Ti vacancy in a stack of monoclinic HfO2(001) between TiN(111) electrodes, in the electrode's outer plane at interface 1, at a site bonded to 1 Hf + 3 N + 1 O, 6.3×10¹³ per cm² by DFT-PBEsol (remark: one site in one model; the defect moves or rebonds away from this site; the oxide holds a little charge at the Fermi level; only its sign was checked against measurements) -> ΔSBH for electrons (positive = increase in effective work function) 0.23 eV